## cinnabar (HgS) (space group P3221), -3% biaxial strain in the (0001) plane, other dimensions held
LDA results
effective mass of electrons: 0.67 m0
experimental value: unstrained HgS (sphalerite, F-43m): electron mass 0.045 m_e

## triclinic Al2Ga3InP2As4 (space group P1, #1), ε_[100] = +2%, uniaxial
PBE results
effective mass of electrons: 0.07 m0

## monoclinic ordered IrCl1.5Br1.5 (space group Pm, #6)
r2SCAN results
effective mass of electrons: 1.22 m0

## orthorhombic TiZrSn2O6 (space group Pmm2, #25), ε_[001] = +3%, uniaxial
PBE results
effective mass of electrons: 0.34 m0

## trigonal Al4GaBN6 (space group P3m1, #156)
PBE results
effective mass of electrons: 0.34 m0

## monoclinic cadmium metasilicate (space group C2/m, #12)
PBEsol results
effective mass of electrons: 0.28 m0

## monoclinic Bi2RbCsF8 (space group P2/m, #10), ε_biax = -0.5% in the (010) plane
PBEsol results
effective mass of electrons: 1.27 m0

## rhombohedral BiAsSe2Te (space group R3m, #160)
LDA results
effective mass of electrons: 0.11 m0

## monoclinic ZrHf3S5Se3 (space group Cm, #8), ε_biax = -1% in the (100) plane
r²SCAN+D3(BJ) results
effective mass of electrons: 0.54 m0

## monoclinic Sb2STe2 (space group Cm, #8)
r²SCAN+D3(BJ) results
remark: doubtful
effective mass of electrons: 0.21 m0

## monoclinic ordered Sn0.5Si0.5O2 (space group P2_1, #4)
PBE results
effective mass of electrons: 0.54 m0

## Mo3WS8 (space group Pmm2), +1.6% biaxial strain in the (010) plane
rev-vdW-DF2 results
remark: doubtful
effective mass of electrons: 0.64 m0

## orthorhombic Ti2N2O (space group Cmc2_1, #36), ε_biax = +1.5% in the (010) plane
PBEsol results
effective mass of electrons: 0.99 m0

## CrMoO6 (space group P21/m), -2.25% biaxial strain in the (001) plane
AM05 results
effective mass of electrons: 1.21 m0

## Mo2Se3Te (space group P3m1), +2.4% biaxial strain in the (0001) plane, other dimensions held
PBE+D2 results
effective mass of electrons: 0.69 m0

## monoclinic AlGa2BAs4 (space group Cm, #8)
LAK results
effective mass of electrons: 0.29 m0